Computed values

CF* → C* + F* on W(110) by RPBE//rev-vdW-DF2 → E_TS − E_IS, with the adsorbed reactant as initial state 0.82 eV
CHCHCHCC* → CHCHCH* + C2* on Si-terminated CoSi2(111) with 16.1 preadsorbed Si atoms/nm², surface cell area 1.12 nm² by rev-vdW-DF2 (remark: this method missed its lab check on clean surfaces' barriers; the surface itself rearranges) → E_TS − E_IS, with the adsorbed reactant as initial state 1.61 eV, transition-state destabilisation relative to the clean surface, both energies referenced to the gas (positive = less stable) 1.06 eV
the reaction Al(CH3)2Cl2* → Al(CH3)Cl2* + CH3* on Al-terminated Al3Ti(110) by RPBE//rev-vdW-DF2 → E_TS − E_IS, with the adsorbed reactant as initial state 0.93 eV
MoF4* → MoF3* + F* on the Si-terminated Mo5Si3(110) surface by RPBE//rev-vdW-DF2 (remark: the saddle is mainly another motion than the bond's breaking; further bonds break past the saddle) → E_TS − E_IS, with the adsorbed reactant as initial state 0.20 eV
Ta(NH)Cl5(ads) → Ta(NH)Cl4(ads) + Cl(ads) on ε-TaN(10-11) (N termination) by optB88-vdW//rev-vdW-DF2 (remark: the same calculation in rev-vdW-DF2 missed its lab check) → E_TS − E_IS, with the adsorbed reactant as initial state 0.03 eV
the reaction SiF3CH3* → CH3* + SiF3* on Mo(110) by optB88-vdW//rev-vdW-DF2 (remark: the same calculation in rev-vdW-DF2 missed its lab check; the saddle is mainly another motion than the bond's breaking) → E_TS − E_IS, with the adsorbed reactant as initial state 0.52 eV, E_a,app (from the gas-phase reactant) 0.11 eV
reaction Rh(CH3CH(CH2)CH3)F* → RhF* + CH3CH(CH2)CH3* on Al/Rh-terminated RhAl(110) by rev-vdW-DF2 (remark: this method missed its lab check; further bonds break past the saddle) → E_TS − E_IS, with the adsorbed reactant as initial state 0.82 eV
C2H5* → C2H4* + H* on the Si-terminated NiSi2(111) surface by optB88-vdW//rev-vdW-DF2 (remark: the same calculation in rev-vdW-DF2 missed its lab check) → E_TS − E_IS, with the adsorbed reactant as initial state 1.75 eV